| compound | symmetry | functional | result |
|---|---|---|---|
| Ca2SnSiO4I2 | P-1 | r2SCAN+rVV10 | mean atomic volume 21.5 A^3/atom |
| monoclinic C6Nb5Y | C2/m, #12 | r²SCAN | crystallographic density Dx 7.31 g/cm^3; decomposition energy (negative if stable) 47 meV atom⁻¹; E_coh per atom 7.42 eV/atom; DOS at EF 0.30 per eV per atom |
| CsTaW6SbO24(NO2) | R3 | r2SCAN+U | rigidity modulus 64 GPa; modulus of elasticity 162 GPa |
| monoclinic Al3N7OP2Si | Pm, #6 | r²SCAN | crystallographic density Dx 3.14 g/cm^3; decomposition energy (negative if stable) 51 meV atom⁻¹; E_coh per atom 5.50 eV/atom |